Formula; Symmetry; Theory; Remark; Result
HCl3; P-1, #2; r2SCAN+rVV10; -; distance to the next valence band 0.00 eV
cadmium plutonium oxide CdPuO4; Cmmm, #65; DFT (r2SCAN); -; "electron density of states mass 17 m_e; effective density of conduction states at 300 K 1.7e+21 per cm³; distance to the next conduction band of its spin 0.31 eV; hole mass 2.2 m_e; hole density of states mass 8.3 m_e; effective density of valence states at 300 K 6e+20 per cm³"
NiPt6Zn5; Immm; DFT (r2SCAN); metallic, and in good metals electrons carry most of the heat; "bulk over shear modulus 2.77; longitudinal sound speed 4.37 km/s; transverse sound speed 2.16 km/s; mean sound speed 2.42 km/s; Debye temperature 299 K; minimum lattice thermal conductivity 0.83 W/(m K)"
PrPdZn intermetallic; P-62m, #189; DFT (r2SCAN); -; "electrons per atom (filled shells, Pr 5d) 2.4; band centre from the Fermi level (filled shells, Pr 5d) -2.24 eV; electrons per atom (filled shells, Pd 4d) 9.3; band centre from the Fermi level (filled shells, Pd 4d) -3.41 eV; electrons per atom (filled shells, Zn 3d) 10; band centre from the Fermi level (filled shells, Zn 3d) -7.25 eV"
Ta2HfSe4S2; Pm, #6; r2SCAN+rVV10; -; states at the Fermi level 0.21 per eV per atom
sodium europium sulfide NaEu4S5; I4/m, #87; r2SCAN+rVV10; -; "states at the Fermi level per eV per atom of its element (Eu 5d) 0.066; states at the Fermi level per eV per atom of its element (Eu 4f) 2.60; states at the Fermi level per eV per atom of its element (S 3p) 0.092"
Ga2SeS2; Cc, #9; DFT (r2SCAN); -; "nearest neighbours (Ga–S) 2.21 Å; nearest neighbours (Ga–Se) 2.43 Å"
CuPH2Se4; P1, #1; DFT (r2SCAN); -; "hole mass (at 17° from [111]) 0.92 m_e; hole mass (at 15° from [1−11]) 1.8 m_e; hole mass (at 5° from [1−1−1]) 3.0 m_e"